Computed values

Crystal, Space group, System, Functional, Remark, Result
Cu2O, Pn-3m, "K migration by the interstitial mechanism, path: the lowest for long-range travel, charge +1", DFT (PBEsol), a rival form or path lies close; not checked against measurements, migration volume (positive if pressure raises the barrier) -11.9 Å³; slope of the migration barrier with tensile biaxial strain in the (001) plane (minimum over orientations) -54 meV/%; slope of the migration barrier with tensile biaxial strain in the (001) plane (maximum over orientations) 63 meV/%; slope of the migration barrier with tensile strain under uniaxial stress along [110] (minimum over orientations) -74 meV/%; slope of the migration barrier with tensile strain under uniaxial stress along [110] (maximum over orientations) 59 meV/%
"dehydrated amorphous SiO2 with strained, exposed Si sites and 1.4 free OH/nm²", -, "N atom (bonded to H, C and Si; accepting an H bond from O, donating an H bond to O) of intact adsorbed SiH2(NHtBu)2, areal coverage of 0.69 per square nanometer", r2SCAN on r2SCAN+rVV10 geometries, "one small patch, and a learned potential made the glass; the surface is metastable, as it has a lower form", "Bader charge of N (ground state) -1.59 e; Bader charge of N (with the core hole, counting its charge) -1.38 e; adsorbate's gain of Bader electrons with the core hole (which overstates the charge transfer) 0.12"
the reaction AlH3(N(CH3)3)* → AlH2(N(CH3)3)* + H* on Mo(110) precovered with 5.3 I per nm², -, 1.12 nm² cell, harmonic transition-state theory on optB88-vdW//rev-vdW-DF2, "the same calculation in rev-vdW-DF2 missed its lab check on clean surfaces' barriers; it may split as it lands; may be too fast, as any rise to the separated fragments isn't counted", log10 of the forward rate constant in s⁻¹ (200 °C) 10.8; log10 of the forward rate constant in s⁻¹ (300 °C) 11.3; log10 of the forward rate constant in s⁻¹ (400 °C) 11.6
AlN in the NaCl (B1) structure containing 4.17% calcium and 4.17% germanium on the metal sites, -, "zero external stress, random alloy modelled by one Al44Ca2Ge2N48 SQS", r2SCAN+rVV10, not checked against measurements, lattice constant a 4.080 Å